Calculated properties

Calculations on SiH3SiH2SiH2 on CoSi(100) (Co/Si termination) precovered by 1,4-diisopropyl-1,4-diazabutadiene at 0.6 per nm² (1.56 nm² cell, iPr-dad: 1,4-diisopropyl-1,4-diazabutadiene) with rev-vdW-DF2 (remark: an adsorbed state may be short-lived) yield a shortest Si–Co bond length between adsorbate and surface of 2.26 angstrom, a shortest bond between an Si atom of the adsorbate and an Si atom of the surface of 2.44 angstrom, a shortest H–Co bond length between adsorbate and surface of 1.53 angstrom, a longest silicon-hydrogen bond length in the adsorbate of 1.83 angstrom and a longest intra-adsorbate Si-Si bond length of 2.65 angstrom.